Calculated properties

* ZrTiSn (space group I4/mmm): GGA-PBEsol calculated band gap 0.00 eV
* ordered Al0.625In0.125Ga0.25Te0.5Se0.5 (space group #6): rev-vdW-DF2 calculated band gap 0.53 eV